Computed values

| Crystal | Space group | Functional | Remark | Energy of mixing from SnO2 and SiO2 in the Pbcn structure [meV/atom] |
|---|---|---|---|---|
| ordered Sn₀.₇₅Si₀.₂₅O₂ | No. 3 | r²SCAN | - | 63.36 |
| SnSiO4 | Pnc2 | PBEsol | doubtful: the cell and its end members may not have kept one structure | 98.99 |